DFT results

crystal & symmetry & system & theory & remark & result \\
\hline
ferroelectric orthorhombic HfO₂ & - & iron interstitial defect, using elemental reference phases for the atomic chemical potentials & HSE06 & a lower state may be missing; a hybrid suits this metal reservoir poorly; not checked against measurements & ΔEf(q = 0) with the Fermi energy at the VBM 4.83 eV; ΔEf(q = -1) with the Fermi energy at the VBM 9.75 eV; ΔEf(q = -2) with the Fermi energy at the VBM 15.23 eV \\
beta-SiC & - & substitutional tungsten on the silicon site, neutral defect with 2 unpaired electrons & HSE06 (partly with r²SCAN force constants) + T-matrix & not checked against measurements; leaves out scattering by the defect's spin or reorientation; from a small supercell, whose images affect the defect strongly & frequency of the lowest phonon-scattering resonance, sharp or broad, determined from scattering phase shifts 3.1 THz \\
amorphous InGaZnO4 (cooled at 3 K/ps) & - & Zn atom (bonded to 4 O at 1.87 to 2.06 Å), defect-free, quenched sample 6 & r2SCAN & such values missed their lab check; a learned potential made the glass & ⁶⁷Zn quadrupole coupling constant (C_Q) 20.4 MHz; ηQ 0.60 \\
wurtzite AlN & P63mc & B on Al's site next to Mg on Al's site, charge 0, spin 1/2, about Cs symmetry, nucleus: B with 3 N at 1.47 to 1.54 Å, part of the defect, 2.77 Å from the atom with the most spin & HSE06 & in a test radical the isotropic part was over 25% off the all-electron value & isotropic ¹¹B hyperfine coupling constant -0.29 MHz; ¹¹B anisotropic hyperfine constant b (A∥ = a + 2b) 0.67 MHz \\